Calculated properties

* cyclo[C(O)CH2CH2CCHCH2CH2CH](ads) on Pt(111): rev-vdW-DF2 shortest bond from adsorbate O to surface Pt 2.15 Å, shortest bond from adsorbate C to surface Pt 2.08 Å, O-C bond length within the adsorbate 1.27 Å, longest C-C bond length within the adsorbate 1.57 Å